DFT results

Ti3Sn2V(PO4)6 in R3 was studied in r²SCAN+U, where its mean Bader charge (Ti) equals 2.41 e, its mean Bader charge (Sn) equals 1.55 e, its mean Bader charge (V) equals 2.04 e, its mean Bader charge (P) equals 3.90 e and its mean Bader charge (O) equals -1.49 e.
Within r²SCAN, LiMgInO3 in Imm2 is found to have a mean Bader charge (Li) of 0.90 e, a mean Bader charge (Mg) of 1.75 e, a mean Bader charge (In) of 1.90 e and a mean Bader charge (O) of -1.52 e.